{"formula": "MoSeS (molybdenum sulfide selenide)", "sg": "P3̄m1", "case": "-1% [112̄0] uniaxial strain", "xc": "r2SCAN+D3(BJ)", "average strain perpendicular to the loading direction [%]": 0.194}
{"formula": "NaLaW2O8", "sg": "I-4", "case": "+2% uniaxial strain along [001]", "xc": "DFT-PBE", "average strain perpendicular to the loading direction [%]": -0.446}
{"formula": "CuCo2O4", "sg": "R3m", "case": "+2% uniaxial strain along [0001]", "xc": "DFT-PBEsol", "average strain perpendicular to the loading direction [%]": -0.671}
{"formula": "Mg₄MnO₅", "sg": "R3̄m", "case": "+1.6% [0001] uniaxial strain", "xc": "DFT-PBE", "average strain perpendicular to the loading direction [%]": -0.279}
{"formula": "Mn4Te3Se", "sg": "R-3m", "case": "+0.75% uniaxial strain along [0001]", "xc": "DFT-PBEsol", "average strain perpendicular to the loading direction [%]": -0.242}
{"formula": "GeSi₇", "sg": "R3m", "case": "-3% [0001] uniaxial strain", "xc": "DFT-PBEsol", "average strain perpendicular to the loading direction [%]": 0.578}
{"formula": "hollandite-type KRu₄O₈", "case": "-0.5% [001] uniaxial strain", "xc": "DFT-PBE", "average strain perpendicular to the loading direction [%]": 0.193}
{"formula": "Co4Hf4Si7", "sg": "I4/mmm", "case": "+1% uniaxial strain along [001]", "xc": "DFT-PBEsol", "average strain perpendicular to the loading direction [%]": -0.189}
{"formula": "SrHfNi₂Sb₂", "sg": "R3m", "case": "-1% [11̄00] uniaxial strain", "xc": "DFT-PBEsol", "average strain perpendicular to the loading direction [%]": 0.402}
{"formula": "HfZrN₂", "sg": "P3̄m1", "case": "+0.75% [112̄0] uniaxial strain", "xc": "DFT (r2SCAN)", "average strain perpendicular to the loading direction [%]": -0.150}
{"formula": "dolomite-type BaB₂TiO₆", "case": "+2% [0001] uniaxial strain", "xc": "DFT-PBEsol", "average strain perpendicular to the loading direction [%]": -0.403}
{"formula": "Li₂F", "sg": "P3̄m1", "case": "+0.8% [112̄0] uniaxial strain", "xc": "DFT-PBEsol", "average strain perpendicular to the loading direction [%]": -0.129}